Simulation summary

Formula  System  Functional  ⟨Z*⟩ of Ce [e]  ⟨Z*⟩ of Hf [e]  ⟨Z*⟩ of O [e]
Ce-doped polar orthorhombic HfO2 (Pca2₁) with Ce on 12.5% of cation sites  (001) film, equibiaxial strain -2%, one SQS realization, cell contents Hf28Ce4O64  r2SCAN+rVV10  5.53  5.27  -2.65